Formula & Space group & Method & Remark & E$_{f}$ [eV/atom] \\
\hline
WRh4 & I4/mmm & LAK & doubtful: it includes the strain energy of another functional's geometry & 0.0 \\
Mg$_{2}$ZrCu & I4/mmm, tetragonal & PET-OMat-S (machine-learned potential) & - & -0.1 \\
Cs2Li2OIBr & #107 & r²SCAN+D3(BJ)-ATM & - & -1.6 \\
Hf$_{3}$VC$_{2}$N$_{2}$ & P4mm, tetragonal & r²SCAN & - & -1.3 \\